Calculated properties

- low-cristobalite SiO₂(101) (single-silanol coverage: 4.9 nm⁻²), band of the symmetric C-H stretch of CH3 bonded to Si (2 modes per cell) at the reacting site after the step O-H* + SiMe3(NC4H8) → O-SiMe2(NC4H8)* + CH4, 1.6 nm² cell: DFT-PBEsol (remark: not checked against measurements; the product may have lower forms) infrared intensity (per cell, field normal to the surface) 3.2 km/mol
- bare m-HfO₂(1̄11), band of the symmetric C-H stretch of CH3 bonded to Si (the lower in wavenumber of 2 such; one mode per cell) at the reacting site after the step SiMe2(NMe2)2 → SiMe2(NMe2)* + NMe2*, 1.3 nm² cell: rev-vdW-DF2 (remark: not checked against measurements; the product may have lower forms) infrared intensity (per cell, field normal to the surface) 11 km/mol
- β-Si₃N₄(0001) covered with NH₂ (6.0 nm⁻²) and NH (6.0 nm⁻²), band of the antisymmetric Hf-N stretch of NH2 bonded to Hf (mixed with the motion of the slab's own bonds; the higher in wavenumber of 2 such; one mode per cell) at the reacting site after the step N-H* + N-Hf(NH2)3* → (N)2Hf(NH2)2* + NH3 (earlier: HfCl4 binds at N-H and loses Cl as HCl, then NH3 replaces the grafted group's Cl with NH2, releasing HCl (three times)), 1.5 nm² cell: DFT-PBEsol (remark: not checked against measurements; the product may have lower forms; less sure, as it couples to atoms that were held) infrared intensity (per cell, field normal to the surface) 1.8 km/mol
- diamond(100)-(2×1), with one H on each dimer atom, band of the C-H stretch of CH bonded to three C (16 modes per cell), 1.0 nm² cell: rev-vdW-DF2 (remark: not checked against measurements) infrared intensity (per cell, field normal to the surface) 150 km/mol
- NH₂/H-terminated GaN(101̄0) (one NH₂ on each surface Ga, one H on each surface N), band of the bend of NH bonded to Ga and Si (the lower in wavenumber of 2 such; one mode per cell) at the reacting site after the step N-H* + SiMe3(NMe2) → N-SiMe3* + HNMe2, 1.0 nm² cell: rev-vdW-DF2 (remark: not checked against measurements; the product may have lower forms) infrared intensity (per cell, field normal to the surface) 2.7 km/mol
- hydroxylated anatase TiO₂(001) at a terminal-OH coverage of 4.7 per square nanometre, band of the O-H stretch of weakly hydrogen-bonded OH bonded to Ti (2 modes per cell), 1.3 nm² cell: r2SCAN+rVV10 (remark: not checked against measurements; the real surface's full reconstruction is left out) infrared intensity (per cell, field normal to the surface) 17 km/mol
- clean Co(0001), band of the symmetric Co-Cl stretch of Cl bonded to three Co (mixed with the motion of the slab's own bonds; Mo-Cl stretch of Cl bonded to two Co and Mo; one mode per cell) at the reacting site after the step MoCl5 → MoCl4* + Cl*, 0.8 nm² cell: r2SCAN+rVV10 (remark: not checked against measurements; the product may have lower forms) infrared intensity (per cell, field normal to the surface) 1.9 km/mol
- otherwise hydrogen-terminated Si(110) surface, band of the rock of PH2 bonded to Ge (one mode per cell) at the reacting site after the step PH3(g) → PH2* + H* (at two bonded surface atoms (bare Ge and bare Ge)), 1.3 nm² cell: r2SCAN+rVV10 (remark: not checked against measurements; the product may have lower forms) infrared intensity (per cell, field normal to the surface) 0.0 km/mol
- hydroxylated α-Al₂O₃(0001) surface with 15.3 bridging OH groups per nm², band of the umbrella of CH3 bonded to C (one mode per cell) at the reacting site after the step O-H* + Si(nPr)Cl3 → O-Si(nPr)Cl2* + HCl, 1.4 nm² cell: DFT-PBEsol (remark: not checked against measurements; the product may have lower forms) infrared intensity (per cell, field normal to the surface) 0.3 km/mol
- a-InGaZnO₄ with 6.9 surface OH sites per nm², band of the O-H stretch of OH bonded to Ga and Zn (one mode per cell) at the reacting site after the step O-H* + O-AlCl2* → (O)2AlCl* + HCl (earlier: AlCl3 monomer binds at O-H and loses Cl as HCl), 1.2 nm² cell: DFT-PBEsol (remark: not checked against measurements; one small patch, and a learned potential made the glass; other bonds also changed, which the equation doesn't show; the product may have lower forms) infrared intensity (per cell, field normal to the surface) 23 km/mol
- otherwise hydrogen-terminated Ge(110) surface, band of the symmetric P-H stretch of PH2 bonded to Ge (one mode per cell) at the reacting site after the step PH3(g) → PH2* + H* (at two bonded surface atoms (bare Ge and bare Ge)), 1.4 nm² cell: DFT-PBEsol (remark: not checked against measurements; another conformer than in r2SCAN+rVV10; the product may have lower forms) infrared intensity (per cell, field normal to the surface) 0.4 km/mol
- hydroxylated h-La₂O₃(0001) (10.0 OH nm⁻²), band of the O-H stretch of weakly hydrogen-bonded OH bonded to Hf and two La (one mode per cell) at the reacting site before the step O-H* + O-HfCl3* → (O)2HfCl2* + HCl (earlier: HfCl4 binds at O-H and loses Cl as HCl), 1.2 nm² cell: DFT-PBEsol (remark: not checked against measurements; one of several forms of this termination) infrared intensity (per cell, field normal to the surface) 18 km/mol